compound, system, theory, remark, "oxygen-to-nitrogen exchange reaction energy of the bare film with NH3, evolving H2O, per 3 O replaced by 2 N (negative when favoured) [eV]", "Δ(E_vac − E_VBM) relative to the bare film (bulk VBM, mean of the two faces) [eV]"
a free-standing (100) film of 8 cation layers cut from tetragonal (P42/nmc) Hf0.5Zr0.5O2, "indexed on a 3.6 × 3.6 × 5.2 Å cell, Hf and Zr in alternate planes, with 1 × (3 O replaced by 2 N) on each face per 37 Å² cell", one-shot HSE06 on r2SCAN+rVV10 orbitals and geometries, not checked against measurements; the bare film is only metastable; it may have no barrier to the lower form; only metastable, 3.907, -0.89